Task: estimate the MACE-MPA-0 (machine-learned potential) result for rhombohedral BaAl<sub>2</sub>SnO<sub>6</sub> in #155.
Answer: formation energy per atom -2.4 eV atom⁻¹

Task: estimate the r²SCAN result for LiTiO2 in R3m.
Answer: formation energy per atom -2.8 eV atom⁻¹

Task: estimate the LDA result for tetragonal GeSb in #123.
Answer: formation energy per atom 0.2 eV atom⁻¹

Task: estimate the r²SCAN result for orthorhombic Ba<sub>2</sub>SrTi<sub>3</sub>O<sub>9</sub> in #38 (remark: doubtful: it includes the strain energy of another functional's geometry).
Answer: formation energy per atom -3.4 eV atom⁻¹

Task: estimate the r2SCAN+SOC result for orthorhombic Ge<sub>7</sub>C in #38 (remark: doubtful: it includes the strain energy of another functional's geometry).
Answer: formation energy per atom 0.3 eV atom⁻¹

Task: estimate the revPBE result for orthorhombic BaSrMn<sub>2</sub>O<sub>5</sub> in #26 (in the ferromagnetic phase) (remark: doubtful: it includes the strain energy of another functional's geometry).
Answer: formation energy per atom -2.0 eV atom⁻¹

Q: What does r²SCAN give for hexagonal GaP in #194 (remark: doubtful: it includes the strain energy of another functional's geometry)?
A: The formation energy per atom is 0.0 eV atom⁻¹.
In the lab, GaP (cubic, F-43m) shows a formation enthalpy of -102 kJ/mol.

Task: estimate the PBEsol result for zinc-blende SnGe.
Answer: formation energy per atom 0.0 eV atom⁻¹